Computed values

Ba2AuBi (Fm-3m) was studied in r²SCAN+SOC, where its valence-band spin splitting Δ$_{v}$ equals 0.00 meV, its valence-band spin-splitting strength α$_{v}$ equals 0.00 eV Å, its conduction-band spin splitting Δ$_{c}$ equals 0.00 meV and its k-linear conduction-band spin-splitting coefficient equals 0.00 eV Å.

BaBe$_{2}$SnCl$_{8}$ (R$\bar{3}$, #148) was studied in r²SCAN+SOC, where its valence-band spin splitting Δ$_{v}$ equals 0.00 meV, its valence-band spin-splitting strength α$_{v}$ equals 0.00 eV Å, its conduction-band spin-orbit splitting Δ$_{SO}$ equals 0.43 eV, its conduction-band spin splitting Δ$_{c}$ equals 0.00 meV and its k-linear conduction-band spin-splitting coefficient equals 0.00 eV Å.

Within r²SCAN+SOC, protonated hexatitanate (C2/m, #12) is found to have a valence-band spin splitting Δ$_{v}$ of 0.00 meV, a valence-band spin-splitting strength α$_{v}$ of 0.00 eV Å, a conduction-band spin splitting Δ$_{c}$ of 0.00 meV and a k-linear conduction-band spin-splitting coefficient of 0.00 eV Å.

Within r²SCAN+SOC, strontium metavanadate (C2/m, #12) is found to have a valence-band spin splitting Δ$_{v}$ of 0.00 meV, a valence-band spin-splitting strength α$_{v}$ of 0.00 eV Å, a conduction-band spin splitting Δ$_{c}$ of 0.00 meV and a k-linear conduction-band spin-splitting coefficient of 0.00 eV Å.

MgSnO3 (Pnma) was studied in r²SCAN+SOC, where its valence-band spin splitting Δ$_{v}$ equals 0.00 meV, its valence-band spin-splitting strength α$_{v}$ equals 0.00 eV Å, its conduction-band spin splitting Δ$_{c}$ equals 0.00 meV and its k-linear conduction-band spin-splitting coefficient equals 0.00 eV Å.

Within r²SCAN+SOC, Sr$_{3}$Ce$_{2}$HfN$_{6}$ (C2/m, #12) is found to have a valence-band spin splitting Δ$_{v}$ of 0.00 meV, a valence-band spin-splitting strength α$_{v}$ of 0.00 eV Å, a conduction-band spin splitting Δ$_{c}$ of 0.00 meV and a k-linear conduction-band spin-splitting coefficient of 0.00 eV Å.

Ba$_{2}$CdS$_{2}$I$_{2}$ (I4/mmm, #139) was studied in r²SCAN+SOC, where its valence-band spin splitting Δ$_{v}$ equals 0.00 meV, its valence-band spin-splitting strength α$_{v}$ equals 0.00 eV Å, its conduction-band spin splitting Δ$_{c}$ equals 0.00 meV and its k-linear conduction-band spin-splitting coefficient equals 0.00 eV Å.

Within r²SCAN+SOC, La$_{2}$Ti$_{2}$SiO$_{9}$ (C2/m, #12) is found to have a valence-band spin splitting Δ$_{v}$ of 0.00 meV, a valence-band spin-splitting strength α$_{v}$ of 0.00 eV Å, a conduction-band spin splitting Δ$_{c}$ of 0.00 meV and a k-linear conduction-band spin-splitting coefficient of 0.00 eV Å.

Sr$_{7}$V$_{4}$Te$_{12}$O$_{41}$ (P$\bar{1}$, #2) was studied in r²SCAN+SOC, where its valence-band spin splitting Δ$_{v}$ equals 0.00 meV, its valence-band spin-splitting strength α$_{v}$ equals 0.00 eV Å, its conduction-band spin splitting Δ$_{c}$ equals 0.00 meV and its k-linear conduction-band spin-splitting coefficient equals 0.00 eV Å.

Within r²SCAN+SOC, langasite-type La$_{3}$Ga$_{5}$SnO$_{14}$ is found to have a valence-band spin splitting Δ$_{v}$ of 18 meV, a valence-band spin-splitting strength α$_{v}$ of 0.09 eV Å and a conduction-band spin splitting Δ$_{c}$ of 0.00 meV.

Within r²SCAN+SOC, SrMg$_{3}$Br$_{8}$ (R$\bar{3}$m, #166) is found to have a valence-band spin splitting Δ$_{v}$ of 0.00 meV, a valence-band spin-splitting strength α$_{v}$ of 0.00 eV Å, a conduction-band spin splitting Δ$_{c}$ of 0.00 meV and a k-linear conduction-band spin-splitting coefficient of 0.00 eV Å.

La$_{2}$GeS$_{5}$ (P2$_{1}$/c, #14) was studied in r²SCAN+SOC, where its valence-band spin splitting Δ$_{v}$ equals 0.00 meV, its valence-band spin-splitting strength α$_{v}$ equals 0.00 eV Å, its conduction-band spin splitting Δ$_{c}$ equals 0.00 meV and its k-linear conduction-band spin-splitting coefficient equals 0.00 eV Å.

C$_{4}$H$_{6}$N$_{8}$O$_{8}$ (P2$_{1}$, #4) was studied in r²SCAN+SOC, where its valence-band spin splitting Δ$_{v}$ equals 0.00 meV and its conduction-band spin splitting Δ$_{c}$ equals 0.00 meV.

C$_{13}$H$_{13}$FN$_{2}$OS (P$\bar{1}$, #2) was studied in r²SCAN+SOC, where its valence-band spin splitting Δ$_{v}$ equals 0.00 meV, its valence-band spin-splitting strength α$_{v}$ equals 0.00 eV Å, its conduction-band spin splitting Δ$_{c}$ equals 0.00 meV and its k-linear conduction-band spin-splitting coefficient equals 0.00 eV Å.

Within r²SCAN+SOC, diantimony trioxide (Pccn, #56) is found to have a valence-band spin splitting Δ$_{v}$ of 0.00 meV, a valence-band spin-splitting strength α$_{v}$ of 0.00 eV Å, a conduction-band spin splitting Δ$_{c}$ of 0.00 meV and a k-linear conduction-band spin-splitting coefficient of 0.00 eV Å.

AgBi$_{2}$TaO$_{6}$ (P2$_{1}$/c, #14) was studied in r²SCAN+SOC, where its valence-band spin splitting Δ$_{v}$ equals 0.00 meV, its valence-band spin-splitting strength α$_{v}$ equals 0.00 eV Å, its conduction-band spin splitting Δ$_{c}$ equals 0.00 meV and its k-linear conduction-band spin-splitting coefficient equals 0.00 eV Å.